Calculated properties

Compound, System, Method, Remark, Lower limit of log10 of the uptake rate on Cu(111) over that on SiOCH (150 °C), Lower limit of log10 of the uptake rate on Cu(111) over that on SiOCH (250 °C), Lower limit of log10 of the uptake rate on Cu(111) over that on SiOCH (350 °C), Upper limit of log10 of the uptake rate on Cu(111) over that on SiOCH (150 °C), Upper limit of log10 of the uptake rate on Cu(111) over that on SiOCH (250 °C), Upper limit of log10 of the uptake rate on Cu(111) over that on SiOCH (350 °C)
"bare Cu(111) versus methylated amorphous SiO2 (a model of SiOCH), with 2.8 Si-CH3 and 1.4 OH per nm²", "initial uptake of tricarbonyl(2,3-dimethylbutadiene)ruthenium after the inhibitor acetylacetone (enol) (100 Pa; a layer with a one-molecule gap in each cell wherever it stays), precursor at 10 Pa", transition-state theory on r2SCAN+rVV10 (no better than guessing on published processes), "this method missed its lab check on sticking probabilities; first steps on ideal surfaces, not a film's selectivity; one patch of a glass that a learned potential made; the limits are for a further step that takes 1 s or no time; the slab may have a lower form; this approach missed its lab check on selectivity; uptake on Cu(111) is rough; uptake on SiOCH may be too low", 8.6, 4.3, 1.4, 13.3, 13.6, 13.7